Simulation summary

Cu in Fm-3m, brittle cleavage along a (100) sheet of Rh solutes occupying Cu lattice sites, 3.92 Rh atoms/nm² (1 per 4 primitive in-plane cells), charge-neutral supercell, cleavage plane between atomic layers 1.79 Å apart, Rh in the crystal prior to cleavage by r2SCAN meta-GGA → Rh Bader charge -0.43 e, shortest Rh-Cu interatomic distance 2.527 Å